DFT results

At the r2SCAN ΔSCF on r2SCAN+rVV10 geometries level, a surface Rh atom (bonded to H and 9 Rh; level with the adsorbate-free surface's top heavy atom; one of 3 alike) beside reacted HI (split into I (on Rh) and H (on Rh)) on bare Rh(111) surface (coverage 1.01 per nm²) (remark: its lab check passed, but had no case like this; other products may be lower) shows a core-level Rh 3d5/2 binding energy (from the Fermi level, calibrated to one measured line) of 306.80 eV, a core-level Rh 3d5/2 binding-energy shift (relative to the substrate's own line) of -0.42 eV, an initial-state part of the Rh 3d5/2 shift (relative to the substrate's own line) of -0.47 eV and a final-state (screening) part of the Rh 3d5/2 shift (relative to the substrate's own line) of 0.05 eV.